Calculated properties

Within r²SCAN, CuNbO₄ (P2₁/m) is found to have a volume per atom of 12.7 Å³ per atom.